We ran DFT-PBEsol on substitutional Sn on the Bi site (Sn_Bi) in monoclinic Bi2In2Ba2P (C2/m, monoclinic) (1 of 8 replaced) and found that its DOS near E_F (about ±0.4 eV) is 0.311 states/eV per atom.

When substitutional Pb on the In site (Pb_In) (site 1 of 2) in trigonal In3Y9O2 (P-3m1, trigonal) (1 of 6 replaced) is calculated with DFT-HSE06, the energy of substitution is 0.2 eV.